Formula	Case	Functional	Lowest harmonic frequency ω_min [cm^-1]
gaseous Ga(C7H9N)Cl3 (C7H9N has SMILES Cc1cncc(C)c1)	from the crystal with space group P-1, Z = 2 per primitive cell	rev-vdW-DF2	7